First-principles data

When a 5-atom Fe cluster on TiN(111), with a full layer of O in the places of the next N (lowest form found, unreacted with the surface) is calculated with RPBE (remark: the same calculation in r2SCAN+rVV10 missed its lab check; a larger cell may hold a lower, longer shape; rests on an intact structure that is metastable against reacting with the surface; an idealized termination), the energy required to break up into separate 3- and 2-atom clusters on the surface is 1.50 eV.